| Crystal | Case | Method | Remark | Relative energy ΔE referenced to 0.625 perovskite SrTiO3 and 0.375 perovskite CaTiO3 [meV per formula unit] |
|---|---|---|---|---|
| perovskite SrTiO3 with 3 Ca for Sr in 8 formula units | one quasi-random cell, stress-free | DFT-PBEsol | not checked against measurements; the perovskite cell's tilts and polarity may come from its cation order | 60.6 |